Simulation summary

H-terminated Ge(100)-(2×1) with one H per dimer atom, reaction Ge-H* + WF6 → Ge-F* + WHF5 (ligand's swap with surface hydrogen), 1.28 nm² slab cell / transition-state theory on rev-vdW-DF2//r2SCAN+rVV10 (remark: not checked against measurements; a higher saddle may lie on the way; the products lie above the transition state) / log10 of the rate of crossing the barrier in s⁻¹ (from the gas at 1 Torr, per free site, 100 °C): -8.9 / log10 of the rate of crossing the barrier in s⁻¹ (from the gas at 1 Torr, per free site, 200 °C): -6.8 / log10 of the rate of crossing the barrier in s⁻¹ (from the gas at 1 Torr, per free site, 300 °C): -5.3 / log10 of the rate of crossing the barrier in s⁻¹ (from the gas at 1 Torr, per free site, 400 °C): -4.3 / log10 of the rate constant of crossing the barrier in s⁻¹ (from the adsorbed state, 100 °C): -1.8 / log10 of the rate constant of crossing the barrier in s⁻¹ (from the adsorbed state, 200 °C): 1.1
low-cristobalite SiO2(101) carrying 4.9 single (Q³) SiOH groups per 100 Å², reaction O-Y(C5H5)2* + H2O → O-Y(C5H5)(OH)* + CpH (co-reactant's ligand exchange; following O-H* + YCp3 → O-Y(C5H5)2* + CpH; the grafted Y is bonded to one O and one OH of the surface), periodic cell with a 1.63 nm² cross section / transition-state theory on r2SCAN+rVV10 (remark: this method missed its lab check on barriers; the products lie above the transition state) / log10 of the rate of crossing the barrier in s⁻¹ (from the gas at 1 Torr, per free site, 300 °C): 3.0 / log10 of the rate of crossing the barrier in s⁻¹ (from the gas at 1 Torr, per free site, 400 °C): 2.9 / log10 of the rate constant of crossing the barrier in s⁻¹ (from the adsorbed state, 100 °C): 0.0 / log10 of the rate constant of crossing the barrier in s⁻¹ (from the adsorbed state, 200 °C): 2.4 / log10 of the rate constant of crossing the barrier in s⁻¹ (from the adsorbed state, 300 °C): 4.0 / log10 of the rate constant of crossing the barrier in s⁻¹ (from the adsorbed state, 400 °C): 5.0